DFT results

cubic BaCaMgMoO6 (F-43m, no. 216) was studied in LDA (remark: doubtful: the cell and its end members may not have kept one structure), where its mixing enthalpy with respect to Fm-3m Ba2MgMoO6 and Fm-3m Ca2MgMoO6 equals 18.37 meV/atom.